Calculated properties

Formula  Space group  Theory  Calculated band gap [eV]
indium oxyfluoride (InOF)  No. 59  HSE06  3.0